Crystal; Space group; System; Functional; Remark; Result
GaAs; -; interstitial copper atom, charge +1, no free-carrier scattering, 1e20 defects/cm³; r2SCAN + T-matrix and Boltzmann transport; "this method missed its lab check on dopants that give free carriers; the defect's scattering is probably a little low; rough, as an atom is too loosely held to be harmonic"; "relative lowering of the 300 K lattice thermal conductivity 36 %; 300 K thermal resistivity rise due to defects 13 m K/kW"
3C-SiC; F-43m; Be on C's site, charge +4, Be relaxed off the site, like an interstitial beside a vacancy, no free-carrier scattering, 1e20 defects/cm³; HSE06 (partly with r2SCAN force constants) + T-matrix and Boltzmann transport; "the same calculation in r2SCAN missed its lab check on dopants that give free carriers; the defect's scattering is probably a little low; may not be converged in the phonon mesh; from a small supercell, whose images affect the defect strongly"; "relative lowering of the 300 K lattice thermal conductivity 57 %; 300 K thermal resistivity rise due to defects 2.5 m K/kW"
AlN; -; aluminum-site calcium, charge -1, no free-carrier scattering, 1e20 defects/cm³, averaged over directions; r2SCAN + T-matrix and Boltzmann transport; "this method missed its lab check on dopants that give free carriers; the defect's scattering is probably a little low"; "relative lowering of the 300 K lattice thermal conductivity 53 %; 300 K thermal resistivity rise due to defects 3.3 m K/kW"
alpha-Al2O3; R-3c; aluminum-site silicon, charge -1, no free-carrier scattering, 1e20 defects/cm³, averaged over directions; r2SCAN + T-matrix and Boltzmann transport; "this method missed its lab check on dopants that give free carriers; the defect's scattering is probably a little low"; "relative lowering of the 300 K lattice thermal conductivity 28 %; 300 K thermal resistivity rise due to defects 9.9 m K/kW"
alpha-Ga2O3; -; oxygen monovacancy (V_O), neutral, 1e20 defects/cm³, averaged over directions; r2SCAN + T-matrix and Boltzmann transport; "this method missed its lab check; may not be converged in the phonon mesh; the change in the bonds probably reaches beyond the atoms calculated; a lower structure may have been missed; this charge state may not be the stable one"; "relative lowering of the 300 K lattice thermal conductivity 15 %; 300 K thermal resistivity rise due to defects 11 m K/kW"
zinc-blende GeSi; -; germanium-site copper, ordered model, charge -1, no free-carrier scattering, 1e20 defects/cm³; HSE06 (partly with r2SCAN force constants) + T-matrix and Boltzmann transport; "the same calculation in r2SCAN missed its lab check on dopants that give free carriers; rough, as its electronic state depends on the k-points; the real, disordered material conducts heat much less well; the force constants are rough"; "relative lowering of the 300 K lattice thermal conductivity 77 %; 300 K thermal resistivity rise due to defects 26 m K/kW"
Si; -; carbon substitutional, neutral, 1e20 defects/cm³; PBEsol (partly with r2SCAN force constants) + T-matrix and Boltzmann transport; the same calculation in r2SCAN missed its lab check; "relative lowering of the 300 K lattice thermal conductivity 24 %; 300 K thermal resistivity rise due to defects 2.4 m K/kW"
MgO; -; oxygen monovacancy (V_O), charge +2, no free-carrier scattering, 1e20 defects/cm³; HSE06 (partly with r2SCAN force constants) + T-matrix and Boltzmann transport; "the same calculation in r2SCAN missed its lab check on dopants that give free carriers; the defect's scattering is probably a little low; a lower structure may have been missed; this charge state may not be the stable one"; "relative lowering of the 300 K lattice thermal conductivity 21 %; 300 K thermal resistivity rise due to defects 4.8 m K/kW"
beta-Si3N4; P63/m; interstitial Al, charge +3, no free-carrier scattering, 1e20 defects/cm³, averaged over directions; HSE06 (partly with r2SCAN force constants) + T-matrix and Boltzmann transport; "the same calculation in r2SCAN missed its lab check on dopants that give free carriers; the defect's scattering is probably a little low; this method makes the pure crystal's conductivity far too high; a defect's relative effect may be much too large"; relative lowering of the 300 K lattice thermal conductivity 44 %